{"compound": "MnFe3Co2", "space_group": "Cmmm", "system": "(010) surface, 17.9 Å film", "method": "vdW-DF-cx", "magnetic moment per atom [μB per atom]": 2.1}
{"compound": "Cs2SrMnBr6", "space_group": "P-3m1", "method": "DFT (r2SCAN)", "average electron effective mass [mₑ]": 1.88}
{"compound": "Sn4S4Se3Te", "space_group": "No. 8", "system": "substitutional bismuth impurity at the tin site (site 3 of 3), 1 in 8", "method": "DFT (PBEsol)", "energy of substitution [eV]": 0.8}
{"compound": "UB2C", "space_group": "No. 166", "system": "substitutional nitrogen impurity at the carbon site, 1 in 6", "method": "MACE-MPA-0 (machine-learned potential)", "energy of substitution [eV]": -1.5}